DFT results

Within r²SCAN, K3Mg4H12 (space group #229) is found to have a total magnetic moment per atom of 0.00 μ_B/atom.

Within r2SCAN+rVV10, ordered Cs0.5Na0.5Cl (space group #166) is found to have a total magnetic moment per atom of 0.00 μ_B/atom.

Within GGA-PBE, Rb2LiYH6 (space group Fm-3m) is found to have a total magnetic moment per atom of 0.00 μ_B/atom.

Within r²SCAN, K3CuC4 (space group #55) is found to have a total magnetic moment per atom of 0.00 μ_B/atom.

Within r2SCAN+U, CoSb2O6 (space group #162) is found to have a total magnetic moment per atom of 0.00 μ_B/atom.

Cd2SnO4 (space group Pbam) was studied in GGA-PBE, where its total magnetic moment per atom equals 0.00 μ_B/atom.

LiAgF4 (space group #82) was studied in r²SCAN, where its total magnetic moment per atom equals 0.00 μ_B/atom.

Si(SeO3)2 (space group #4) was studied in r²SCAN, where its total magnetic moment per atom equals 0.00 μ_B/atom.

Pd3Sn7Sb2 (space group #156) was studied in GGA-PBE, where its total magnetic moment per atom equals 0.00 μ_B/atom.

Within GGA-PBE, CoBeB (space group #129) is found to have a total magnetic moment per atom of 0.00 μ_B/atom.

Within r²SCAN, CoRhF6 (space group #148) is found to have a total magnetic moment per atom of 0.50 μ_B/atom.

ThRhAsN (space group P4/nmm) was studied in r²SCAN (remark: the magnetic order is undecided), where its total magnetic moment per atom equals 0.07 μ_B/atom.

Within r2SCAN+rVV10, TlBF4 (space group #15) is found to have a total magnetic moment per atom of 0.00 μ_B/atom.

Within r²SCAN, PrAcN2 (space group #186) (remark: 4f moments left out) is found to have a total magnetic moment per atom of 0.00 μ_B/atom.

Within r2SCAN+U, KMn2O4 (space group P-1) is found to have a total magnetic moment per atom of 0.00 μ_B/atom.

Within r2SCAN+rVV10, Na2RuIrO6 (space group #12) is found to have a total magnetic moment per atom of 0.00 μ_B/atom.

Within r²SCAN, Mg2TiO4 (space group #148) is found to have a total magnetic moment per atom of 0.00 μ_B/atom.

CoTl8O (space group R-3m) was studied in r²SCAN, where its total magnetic moment per atom equals 0.00 μ_B/atom.

Within r2SCAN+U, SrCoGe2O6 (space group P63) (remark: the magnetic order is undecided) is found to have a total magnetic moment per atom of 0.30 μ_B/atom.

VTcBr2Cl4 (space group #8) was studied in r2SCAN+U+rVV10, where its total magnetic moment per atom equals 0.00 μ_B/atom.

Co4B6O13 (space group #217) was studied in r2SCAN+U, where its total magnetic moment per atom equals 0.00 μ_B/atom.

Li2SiSe3 (space group #36) was studied in r2SCAN+rVV10, where its total magnetic moment per atom equals 0.00 μ_B/atom.

ErIr2Si2 (space group I4/mmm) was studied in r²SCAN (remark: 4f moments left out), where its total magnetic moment per atom equals 0.00 μ_B/atom.

Within r²SCAN, Sc2Au2Tl (space group #127) is found to have a total magnetic moment per atom of 0.00 μ_B/atom.